DFT results

## (101) face of α-cristobalite (SiO$_{2}$) bearing 4.9 single silanols (≡Si–OH) per square nanometre, reaction Si-O-H* + Zr(NMe2)4 → Si-O-Zr(NMe2)3* + HNMe2 (next cycle's ligand exchange; following O-H* + SiCl4 → O-SiCl3* + HCl and then O-SiCl3* + H2O → O-SiCl2(OH)* + HCl and then O-SiCl2(OH)* + H2O → O-SiCl(OH)2* + HCl and then O-SiCl(OH)2* + H2O → O-Si(OH)3* + HCl; the grafted Si is bonded to one O of the surface), 1.63 nm² cell
r2SCAN+rVV10 results
remark: this method missed its lab check on barriers; no saddle was found; the barrier from the intact adsorbed state is unknown
forward energy barrier from the beginning of the minimum-energy path: 0.00 eV
overall activation energy (maximum energy increase from any state to any later state, including desorption): 0.73 eV